Calculated properties

When CuMn3O8Zn2 (#12) is calculated with DFT (r2SCAN), the mean atomic volume is 10.4 Å³/atom.